DFT results

* Rh3Si2 in P-3m1: DFT (r2SCAN) shortest Rh–Si distance 2.38 angstrom